Calculated properties

With r2SCAN, we obtain for Y6RhZn (I4/mmm) a worst-axis resistivity scaling figure of merit ρ_0 × λ of 32.6 ×10⁻¹⁶ Ω m². Calculations on C15 ZrW2 with r2SCAN yield a Zr-site V_zz of 0.00 ×10²¹ V/m², a W-site V_zz of -12.0 ×10²¹ V/m² and a W quadrupolar asymmetry parameter η_Q of 0.00. With r2SCAN, we obtain for BaSrB2O5 (P21/c) a minimum boron–oxygen bond distance d_min of 1.35 angstrom, a minimum strontium–oxygen bond distance d_min of 2.46 angstrom and a minimum barium–oxygen bond distance d_min of 2.68 angstrom. With r2SCAN shifted to the HSE06 gap, we obtain for LiSrTa2O6(OH) (Ama2) a refractive index n along [100] at λ = 589 nm of 2.02, a refractive index at 589 nm for light polarized along b of 2.02 and a n_c(589 nm) of 2.00. With r2SCAN, we obtain for Sr2MgPd4Al3 (P-4m2) an average atomic basin volume of strontium from Bader analysis of 18.7 Å³, an average atomic basin volume of magnesium from Bader analysis of 7.1 Å³, an average atomic basin volume of palladium from Bader analysis of 31.4 Å³ and an average atomic basin volume of aluminum from Bader analysis of 11.7 Å³. With r2SCAN, we obtain for Cu6MnTaS8 (P-4m2) a CBM effective mass of 11.00 m_0. With r2SCAN, we obtain for HfNbMnCo (F-43m) an on-site magnetic moment m_Hf of -0.07 Bohr magnetons, an on-site magnetic moment m_Mn of 0.06 Bohr magnetons and an on-site magnetic moment m_Co of 1.43 Bohr magnetons. Calculations on Mn3FeN4 (I-42m) with r2SCAN yield a reflectivity (450 nm) of 50 %, a reflectivity (550 nm) of 49 %, a reflectivity (633 nm) of 41 % and a reflectivity (650 nm) of 40 %. With r2SCAN, we obtain for ScZrNi2 (Amm2) a free-carrier plasma frequency of 3.89 eV, a √⟨v_F²⟩ of 3.97 ×10⁵ m/s, a resistivity–mean free path product (ρλ) of 13.3 ×10⁻¹⁶ Ω m², a minimum plasma energy ħω_p of 3.32 eV, a max. plasma freq. of 4.24 eV and a product of bulk resistivity and mean free path (ρ_0λ) along the optimal axis of 11.1 ×10⁻¹⁶ Ω m². Calculations on C18H15NO6 (P-1) with r2SCAN+rVV10 shifted to the HSE06 gap yield a threshold energy for direct absorption of 1 per micrometer of 3.84 eV, a computed absorption threshold measured from the band-gap energy of 0.19 eV, a threshold energy for direct absorption of 10 per micrometer of 4.53 eV, a linear absorption coefficient (direct transitions, 589 nm) of 0.00 per μm and a maximum theoretical PV efficiency for a 0.5-micrometer-thick absorber (direct absorption only) of 0.3 %. Calculations on TiCo3B2 (P6/mmm) with r2SCAN yield a reflectivity (450 nm) of 53 %, a reflectivity (550 nm) of 55 %, a reflectivity (633 nm) of 59 % and a reflectivity (650 nm) of 59 %. With r2SCAN, we obtain for TiCr3Pd12 (P4/mmm) an average Bader charge of Ti of 1.60 e, an average Bader charge of Cr of 1.01 e and an average Bader charge of Pd of -0.39 e. With r2SCAN, we obtain for BaGeB2Se6 (P1) a Ba-site V_zz of 2.60 ×10²¹ V/m², a Ba quadrupolar asymmetry parameter η_Q of 0.49, a magnitude of C_Q(Ba) of 14.9 MHz, a highest Ba NQR frequency of 7.72 MHz, a Ge-site V_zz of -2.16 ×10²¹ V/m² and a Ge quadrupolar asymmetry parameter η_Q of 0.49. Calculations on Y8GaGe3Te4 (R-3m) with r2SCAN+rVV10 yield an Y 4d partial density of states at the Fermi level per eV per Y atom of 0.46, a Ga 4s partial density of states at the Fermi level per eV per Ga atom of 0.001, a Ga 4p partial density of states at the Fermi level per eV per Ga atom of 1.36, a Ge 4s partial density of states at the Fermi level per eV per Ge atom of 0.002, a Ge 4p partial density of states at the Fermi level per eV per Ge atom of 0.30 and a Te 5s partial density of states at the Fermi level per eV per Te atom of 0.003. With r2SCAN, we obtain for FeNi3Al4 (P4/mmm) a free-carrier plasma frequency of 4.55 eV, a √⟨v_F²⟩ of 4.85 ×10⁵ m/s, a resistivity–mean free path product (ρλ) of 12.2 ×10⁻¹⁶ Ω m², a minimum plasma energy ħω_p of 4.40 eV, a max. plasma freq. of 4.63 eV and a product of bulk resistivity and mean free path (ρ_0λ) along the optimal axis of 11.8 ×10⁻¹⁶ Ω m². With r2SCAN+rVV10, we obtain for Ba2TiSe3S (Immm) an imaginary part of the interband dielectric function at 3 eV of 2.9 and an imaginary part of the interband dielectric function at 5 eV of 8.6. Calculations on MnInTiSe3 (P21/m) with HSE06 yield a computed band-gap energy of 1.32 eV. With HSE06, we obtain for BaPdP2O7 (Pnma) a computed band-gap energy of 2.73 eV. Calculations on CePuAs2 (P4/mmm) with r2SCAN+rVV10 yield a real part of the dielectric function at 633 nm of 8.3 and an imaginary part of the dielectric function at 633 nm of 10. Calculations on SnV3S6 (P63/mcm) with r2SCAN shifted to the HSE06 gap yield a n_∞ of 4.21, an optical dielectric constant of 17.7, a n(589 nm) of 3.32, a birefringence in the long-wavelength limit of 0.427, a birefringence Δn at 589 nm of 0.410 and a threshold energy for direct absorption of 1 per micrometer of 0.58 eV. With r2SCAN+rVV10, we obtain for Ag(C6H4N2)2(NO3) (C2) a conduction-band density-of-states effective mass of 3.5 m_0, an effective density of states in the conduction band at room temperature of 1.7e+20 cm^-3, a ΔE to next CB of 0.06 eV, a hole effective mass of 5.1 m_0, a m*_DOS,h of 4.7 m_0 and an effective density of states at the valence band edge at room temperature of 2.5e+20 cm^-3. With r2SCAN+rVV10, we obtain for C5H14N2O7Se2V (P21) a μ_0M_s of 0.040 T. With r2SCAN, we obtain for SrLa3Rh (P63/mmc) a magnitude of C_Q(La) of 34.0 MHz, a highest La NQR frequency of 7.28 MHz, a Rh-site V_zz of -5.47 ×10²¹ V/m² and a Rh quadrupolar asymmetry parameter η_Q of 0.00. With r2SCAN+rVV10 shifted to the HSE06 gap, we obtain for Gd2TeSe2 (Immm) a refractive index n along [100] at λ = 589 nm of 3.13, a refractive index at 589 nm for light polarized along b of 2.80 and a n_c(589 nm) of 2.98.